First-principles data

compound	space group	system	functional	remark	result
zincblende BN	-	boron monovacancy paired with a nitrogen monovacancy, charge +2, spin 1, about C3v symmetry, nucleus: B with 4 N at 1.53 to 1.58 Å, 1.53 Å from the atom with the most spin, mean of 3 alike	r2SCAN on HSE06 geometries	the sign means little, as η is near 1	C_Q(¹¹B) 0.32 MHz
beta-Si3N4	P6_3/m, no. 176	substitutional boron on the silicon site paired with substitutional carbon on the silicon site, charge 0, spin 1/2, about C1 symmetry, nucleus: B with 4 N at 1.56 to 1.80 Å, part of the defect, 4.08 Å from the atom with the most spin	HSE06	-	C_Q(¹¹B) 1.61 MHz; quadrupole asymmetry parameter 0.12; N↑ − N↓ in the atom's Voronoi cell 0.000 electrons
4H-SiC	-	substitutional boron on the carbon site, 4H polytype, charge +1, spin 1, on the quasi-cubic site of C, about Cs symmetry, nucleus: B with 4 Si at 1.93 to 2.01 Å, part of the defect and with the most spin	r2SCAN on HSE06 geometries	the ground state is unsure	C_Q(¹¹B) -1.61 MHz; N↑ − N↓ in the atom's Voronoi cell 0.496 electrons
c-Si	-	substitutional boron impurity paired with a substitutional zinc impurity, charge 0, spin 1/2, about Cs symmetry, nucleus: B with 3 Si at 2.04 Å, part of the defect, 4.29 Å from the atom with the most spin	HSE06	the ground state is unsure; probably depends on the cell's size	C_Q(¹¹B) 3.89 MHz; quadrupole asymmetry parameter 0.03; N↑ − N↓ in the atom's Voronoi cell 0.009 electrons; PAW-sphere p spin population of the atom 0.006 electrons
alpha-quartz SiO2	P3_221, no. 154	substitutional boron on the silicon site paired with substitutional phosphorus on the silicon site, charge -1, spin 1/2, about C1 symmetry, nucleus: B with 4 O at 1.46 to 1.49 Å, part of the defect, 2.83 Å from the atom with the most spin	r2SCAN on HSE06 geometries	this charge is never the stable one	C_Q(¹¹B) 0.31 MHz; N↑ − N↓ in the atom's Voronoi cell -0.001 electrons
wurtzite AlN	P63mc	B on Al's site, charge +1, spin 1/2, about Cs symmetry, nucleus: B with 3 N at 1.53 Å, part of the defect, 2.7 Å from the atom with the most spin	r2SCAN on HSE06 geometries	-	C_Q(¹¹B) 3.68 MHz; N↑ − N↓ in the atom's Voronoi cell -0.001 electrons